Calculated properties

underdense amorphous InGaZnO4 of density 5.53 g/cm³, In atom (with a share of the trapped electrons; neighbours O at 2.11, 2.25, 2.34 and 2.50 Å; nearest metal In at 3.25 Å; 2.19 Å from the defect) at an O vacancy (charge 0; the missing O was bonded to 1 In, 1 Ga and 1 Zn; nearest metals Zn at 2.2 Å, In at 2.2 Å, Ga at 2.6 Å, Zn at 3.2 Å and Zn at 3.3 Å) by LAK ΔSCF on r2SCAN geometries (remark: not checked against measurements; a learned potential made the glass; it may ionize in a larger cell) => core-level In 3d binding-energy shift (relative to its element's mean in the defect-free film) -1.30 eV
In2O3 with an amorphous structure, In atom (neighbours O at 2.11, 2.13, 2.13, 2.20 and 2.27 Å; nearest metal In at 3.19 Å; 2.39 Å from the defect) at an O vacancy (charge +2; the missing O was bonded to 4 In; nearest metals In at 2.2 Å, In at 2.4 Å, In at 2.4 Å, In at 2.7 Å and In at 4.0 Å) by HSE06 ΔSCF on r2SCAN geometries (remark: not checked against measurements; a learned potential made the glass; without the cell's charged background, about 0.2 eV higher per unit of positive charge) => core-level In 3d binding-energy shift (relative to its element's mean in the defect-free film) 0.26 eV
a-InGaZnO (In:Ga:Zn = 3:1:2), metal atom (of those within 4 Å) whose 1s level changes most at an O vacancy (charge +2) by r2SCAN ΔSCF (remark: not checked against measurements; a learned potential made the glass; without the cell's charged background, about 0.2 eV higher per unit of positive charge; some sites include a lasting rearrangement of the glass) => core-level In 3d binding-energy shift (relative to its element's mean in the defect-free film, mean over 12 sites where that is In) 0.49 eV, core-level In 3d binding-energy shift (relative to its element's mean in the defect-free film, lowest of 12 sites where that is In) -0.03 eV, core-level In 3d binding-energy shift (relative to its element's mean in the defect-free film, highest of 12 sites where that is In) 0.84 eV, core-level In 3d binding-energy shift (relative to its element's mean in the defect-free film, mean over the 4 sites where it's bonded to 4 O) 0.65 eV, core-level In 3d binding-energy shift (relative to its element's mean in the defect-free film, mean over the 8 sites where it's bonded to 5 O) 0.40 eV, core-level Zn 2p binding-energy shift (relative to its element's mean in the defect-free film, mean over 9 sites where that is Zn) 0.60 eV
a-InGaZnO (In:Ga:Zn = 1:1:2), In atom (with a share of the trapped electrons; neighbours O at 2.16, 2.19 and 2.20 Å; nearest metal Zn at 2.75 Å; 3.31 Å from the defect) at interstitial H (charge -1; as a hydroxyl; nearest metals Zn at 2.4 Å, Zn at 2.5 Å, Zn at 2.6 Å, In at 2.8 Å and Zn at 3.1 Å) by HSE06 ΔSCF on r2SCAN geometries (remark: not checked against measurements; a learned potential made the glass; it may ionize in a larger cell; metals trap two of the electrons, and in HSE06 such forms are almost never as stable as charge +1; without the cell's charged background, about 0.2 eV higher per unit of positive charge) => core-level In 3d binding-energy shift (relative to its element's mean in the defect-free film) -1.14 eV
amorphous In-Ga-Zn oxide (In:Ga:Zn = 5:1:6), In atom (with a share of the trapped electrons; neighbours O at 2.08, 2.12 and 2.17 Å; nearest metal Zn at 2.58 Å; 1.5 Å from the defect) at an O vacancy (charge 0; the missing O was bonded to 1 In and 3 Zn; nearest metals In at 1.5 Å, Zn at 1.8 Å, Zn at 1.9 Å, Zn at 2.6 Å and Zn at 3.0 Å) by HSE06 ΔSCF on r2SCAN geometries (remark: not checked against measurements; a learned potential made the glass) => core-level In 3d binding-energy shift (relative to its element's mean in the defect-free film) -0.29 eV
a-InGaZnO (In:Ga:Zn = 10:1:1), In atom (neighbours O at 2.08, 2.11, 2.21, 2.23 and 2.43 Å; H at 1.87 Å; nearest metal In at 3.11 Å; 1.87 Å from the defect) at interstitial H (charge -1; as H on metal; nearest metals In at 1.9 Å, In at 2.2 Å, In at 2.6 Å, In at 3.2 Å and In at 3.3 Å) by LAK ΔSCF on r2SCAN geometries (remark: not checked against measurements; a learned potential made the glass; usually not the lowest form at this charge; without the cell's charged background, about 0.2 eV higher per unit of positive charge) => core-level In 3d binding-energy shift (relative to its element's mean in the defect-free film) -0.20 eV
a-InGaZnO (In:Ga:Zn = 4:2:3), In atom (with a share of the trapped electrons; neighbours O at 2.10, 2.11 and 2.16 Å; nearest metal Zn at 2.65 Å; 2.86 Å from the defect) at interstitial H (charge -1; as a hydroxyl; nearest metals In at 2.6 Å, In at 2.8 Å, Zn at 2.8 Å, In at 2.9 Å and Zn at 3.0 Å) by LAK ΔSCF on r2SCAN geometries (remark: not checked against measurements; a learned potential made the glass; it may ionize in a larger cell; metals trap two of the electrons, and in HSE06 such forms are almost never as stable as charge +1; without the cell's charged background, about 0.2 eV higher per unit of positive charge) => core-level In 3d binding-energy shift (relative to its element's mean in the defect-free film) -0.89 eV
a-InGaZnO (In:Ga:Zn = 5:1:3), In atom (neighbours O at 2.09, 2.10, 2.18, 2.27, 2.33 and 2.40 Å; nearest metal Zn at 3.08 Å), quenched structure 4, no defects by HSE06 ΔSCF on r2SCAN geometries (remark: not checked against measurements; a learned potential made the glass) => core-level In 3d binding-energy shift (relative to its element's mean in the defect-free film) -0.25 eV